{"compound": "Co2Pt4AuCu", "space_group": "P4mm", "method": "DFT (PBEsol)", "net magnetic moment [μB per atom]": 0.6}
{"compound": "CoFe14Ni", "space_group": "I4/mmm", "system": "(001)-plane biaxial strain: +1%", "method": "DFT (PBEsol)", "net magnetic moment [μB per atom]": 2.2}
{"compound": "AlCo3Mn2", "space_group": "Cmmm", "system": "uniaxial strain ε = -1% along [001]", "method": "DFT (PBEsol)", "net magnetic moment [μB per atom]": 1.3}
{"compound": "MnNi5Pd", "space_group": "Imm2", "method": "r2SCAN meta-GGA", "net magnetic moment [μB per atom]": 1.1}
{"compound": "TiRhCoTl", "space_group": "I-4m2", "method": "HISS", "net magnetic moment [μB per atom]": 0.0}
{"compound": "Fe2Ni5Pd2", "space_group": "C2/m", "system": "(010)-plane biaxial strain: +3%", "method": "DFT (PBEsol)", "net magnetic moment [μB per atom]": 1.1}
{"compound": "NiRh5", "space_group": "P-3m1", "method": "HSE06 hybrid DFT", "net magnetic moment [μB per atom]": 0.2}
{"compound": "CoSnF6", "space_group": "R-3", "method": "vdW-DF-cx", "net magnetic moment [μB per atom]": 0.4}
{"compound": "BaFeO6S", "space_group": "P312", "method": "mBEEF", "net magnetic moment [μB per atom]": 0.2}
{"compound": "CoCu8", "space_group": "I4/mmm", "method": "r2SCAN meta-GGA", "net magnetic moment [μB per atom]": 0.2}
{"compound": "Cl6FeIn2Pb", "space_group": "R-3", "method": "AM05", "net magnetic moment [μB per atom]": 0.4}
{"compound": "MnNa2Se4Sn", "space_group": "I-4", "method": "HSE06 hybrid DFT", "net magnetic moment [μB per atom]": 0.0}
{"compound": "CoHO3Sr2", "space_group": "Immm", "method": "r2SCAN+rVV10", "net magnetic moment [μB per atom]": 0.2}
{"compound": "Fe2Mn2NiPdPt2", "space_group": "C2/m", "method": "DFT (PBEsol)", "net magnetic moment [μB per atom]": 1.7}
{"compound": "CoRh3Ru4", "space_group": "Pm", "system": "(001)-plane biaxial strain: +1.6%", "method": "r2SCAN meta-GGA", "net magnetic moment [μB per atom]": 0.3}
{"compound": "V2TaNbO8", "space_group": "Cmm2", "system": "spins alternating (110) planes", "method": "DFT (PBEsol)", "net magnetic moment [μB per atom]": 0.0}